DFT results

Crystal, Space group, Theory, ⟨d⟩ from the Hg site to its 5 NNs [Å]
alpha-MoHg₂O₄, C2/c, r2SCAN, 2.571